DFT results

When a F-for-O substitution (F_{O}) (3-fold site) in monoclinic bismuth sodium titanate in C2/m, monoclinic (site fraction 1/18) is calculated with r²SCAN (remark: doubtful: it includes the strain energy of another functional's geometry), the substitution energy E_sub is 0.32 eV.
When Be substituting for Al (next to 4 As) in Al3PAs2 in I-4m2 (1 in 15) is calculated with MACE-MPA-0+D3(BJ) (machine-learned potential), the substitution energy E_sub is 1.01 eV.
We ran GGA-PBEsol on the (100) surface of Ni2MnGa in I4/mmm (7.5 Å film) and found that its work function Φ is 4.57 eV.
We ran GGA-PBEsol on a (010)-oriented surface of orthorhombic La₂OS₂ in Pnma, orthorhombic (6.1 Å slab) and found that its conduction band minimum below the vacuum level is 2.85 eV.
We ran GGA-PBE on Ni2GeSi in Pmm2 and found that its average volume per atom is 12.6 Å³/atom.
When a (100)-oriented surface of monoclinic GeSiO₄ in P2₁, monoclinic (4.4 Å slab) is calculated with PBE0@PBE, the E_vac − E_VBM is 10.15 eV.
We ran GGA-PBEsol on Nb3SbO10 in Cm and found that its average volume per atom is 14.1 Å³/atom.
When a neutral vacant Ge site (Vac_{Ge}) in monoclinic Si₇Ge in Cm, monoclinic (32-site supercell) is calculated with r²SCAN, the mean outward displacement of first-shell atoms from the defect site is 0.393 Å and the largest displacement magnitude among host-lattice atoms is 0.657 Å.
We ran HSE03 on Ti substituting for Sc in double perovskite Cs2NaScCl6 in Fm-3m (1 in 4) (remark: doubtful) and found that its calculated largest spacing between adjacent energy levels near the Fermi level is 2.485 eV.
When a two-dimensional (2D) nanosheet of hexagonal MoSeTe in P6₃mc, hexagonal (3 layers thick) is calculated with r²SCAN (remark: doubtful), the conduction band minimum below the vacuum level is 5.67 eV.
When a W-for-Ga substitution (W_{Ga}) in hexagonal gallium(III) nitride (doped at 1 in 18, biaxially strained by +0.75% in the (0001) plane) is calculated with GGA-PBE, the unit-cell parameter a is 3.243 Å, the c is 5.282 Å, the mean distance between the dopant and its 4 nearest neighbours is 2.004 Å and the ΔV_atom/V_atom is 1.073 %.
When a Ge-for-Ga substitution (Ge_{Ga}) in gallium antimonide-I (6.25% Ge substitution) is calculated with GGA-PBEsol, the unit-cell parameter a is 6.134 Å, the mean distance between the dopant and its 4 nearest neighbours is 2.700 Å and the ΔV_atom/V_atom is 1.010 %.
We ran r²SCAN on a neutral Bi-on-Co antisite defect (Bi_{Co}) in half-Heusler ZrCoBi (24-site supercell) and found that its mean outward displacement of first-shell atoms from the defect site is 0.306 Å and its largest displacement magnitude among host-lattice atoms is 0.309 Å.
When a neutral Se interstitial in In4Se3S in P3m1 (32-atom cell, from the pure elements) is calculated with r²SCAN (remark: doubtful: it includes the strain energy of another functional's geometry), the formation energy E_f is 2.29 eV.
When an In-for-Mg substitution (In_{Mg}) in cubic Mg₃ZnO₄ (magnesium zinc oxide) in Pm3̄m, cubic (site fraction 1/12) is calculated with GGA-PBEsol, the substitution energy E_sub is 4.94 eV.
We ran GGA-PBE on a two-dimensional (2D) nanosheet of monoclinic W₂Se₃Te in C2/m, monoclinic (2 layers thick) and found that its calculated bandgap energy is 1.22 eV.
We ran GGA-PBE on a (100)-oriented surface of orthorhombic MnVO₄ (manganese vanadium oxide) in Pmn2₁, orthorhombic (4.3 Å slab) and found that its E_vac − E_VBM is 6.06 eV.
When monoclinic Ge₂Bi₂S₂Te₃ in Cm, monoclinic is calculated with GGA-PBEsol, the average S nearest-neighbor distance is 2.409 Å.
We ran PBE+D3(BJ) on rhombohedral Bi₂Te₂S in R3̄m, rhombohedral (remark: without LO-TO splitting) and found that its highest optical phonon frequency at Γ is 192 1/cm.
We ran GGA-PBEsol on a (110)-oriented surface of cubic nickel in Fm3̄m, cubic (7.3 Å slab) and found that its N(E) within ~0.2 eV of E_F is 1.771 states/eV per atom, its spin polarisation near the Fermi level is -82.70 % and its largest local magnetic moment (spin contribution) is 0.801 Bohr magnetons.
When a (110)-oriented surface of cubic potassium fluoride in Fm3̄m, cubic (3.8 Å slab) is calculated with GGA-PBEsol, the E_vac − E_VBM is 5.86 eV. As measured, KF (Fm-3m) has an ionisation energy of 10.44 eV (photoelectric threshold).
We ran GGA-PBEsol on a (11-20) film of CaAlSi (about 10 Å thick (on the ordered crystal's own axes), with Ba for the outermost Ca) and found that its work function Φ is 3.17 eV.
When orthorhombic Pd-Ni compound Pd₂Ni₃ in Immm, orthorhombic is calculated with PET-OMat-S (machine-learned potential) (remark: without LO-TO splitting), the highest optical phonon frequency at Γ is 237 1/cm.
We ran PBE0@PBE on a two-dimensional (2D) nanosheet of monoclinic Ge₂AsP in Cm, monoclinic (1 layer thick) and found that its E_vac − E_VBM is 6.04 eV.